## NiSi(010) (Pnma, b < a and b < c) with 21.3 O atoms per nm² adsorbed on the clean surface, reaction 1/2 O2(g) → O(surface), 1.13 nm² cell
rev-vdW-DF2//r2SCAN+rVV10 results
remark: not checked against measurements; a rebuilt layer, which a real surface needn't reach; the starting surface has a lower form
average reaction energy from zero to this coverage: -3.83 eV
interval-averaged reaction energy (coverage from 14.2/nm² to the current coverage): -3.68 eV

## the reaction Rh(CH2CHCH2)* → Rh(CH2CHCH)* + H* on Rh(100)
optB88-vdW//rev-vdW-DF2 results
remark: this method puts whole depositions too far uphill
reaction energy E_rxn, non-interacting separate adsorbates: -0.05 eV

## cleavage of CH3OH* into CH2OH* and H* on the (10-15) face of ruthenium predosed with 2.4 Me-amd per square nanometre, 1.69 nm² cell, Me-amd: N,N'-dimethylacetamidinate
RPBE//rev-vdW-DF2 results
remark: the clean surface's cell may differ in width
change in transition-state energy from the clean surface, with both energies relative to the gas: 0.87 eV

## NH2/NH-terminated β-Si3N4(10-10) with 4.5 NH2 nm⁻² and 4.5 NH nm⁻², Zn atom (bonded to 2 C, and to N of the surface) of intact adsorbed ZnEt2, coverage 0.76 per nm²
PBEsol ΔSCF on r2SCAN+rVV10 geometries results
remark: its lab check passed, but had no case like this; its calibration, in a metal, may not carry over
Zn 2p3/2 BE (vs. E_vac of the adsorbate-free surface, one-point calibration to experiment): 1025.59 eV

## gaseous Cu(OiPr), name: isopropoxocopper
binary-encounter-Bethe (BEB) theory on G0W0 levels//ωB97X-D3(BJ) results
remark: not checked against measurements
maximum total ionisation cross section by electron impact: 14.8 Å²
position of the maximum in the electron ionisation cross-section: 88 eV

## NbC (niobium monocarbide) (Fm-3m), Ag at the Nb position (AgNb)
r²SCAN results
q_Bader(Ag): 0.49 e
magnetic moment on the Ag atom: 0 μB
Ω_rel: 3.1 Å3
shortest silver-carbon distance: 2.34 Å

## amorphous In-Zn oxide (In:Zn = 1:2), O atom (bonded to 2 In and 2 Zn; 3.37 Å from the defect) at interstitial H (charge +1; as a hydroxyl; nearest metals In at 2.5 Å, In at 2.5 Å, In at 2.6 Å, In at 2.7 Å and In at 3.5 Å)
r²SCAN results
remark: not checked against measurements; a learned potential made the glass; includes a lasting rearrangement of the glass; without the cell's charged background, about 0.2 eV higher per unit of positive charge; with the core hole its sign may differ
O 1s XPS binding energy shift (initial-state approximation) referenced to the mean of all O sites in the defect-free film: 0.16 eV
ΔEB(O 1s, initial state) with respect to the same site in the defect-free cell: 0.30 eV

## H-terminated Ge(001)-(2×1), reaction SnH4(g) + H* → SnH3* + H2(g) (exchange with a surface group; the two bonds swap partners) at a surface Sn atom next to Ge, 2.56 nm² cell
transition-state theory on RPBE//r2SCAN+rVV10 results
remark: not checked against measurements
log10 of the gas-surface reaction rate in s⁻¹ per free site at a reactant gas pressure of 1 Torr and 300 °C: -9.5
log10 of the gas-surface reaction rate in s⁻¹ per free site at a reactant gas pressure of 1 Torr and 400 °C: -7.7
log10 of the gas-surface reaction rate in s⁻¹ per free site at a reactant gas pressure of 1 Torr and 500 °C: -6.3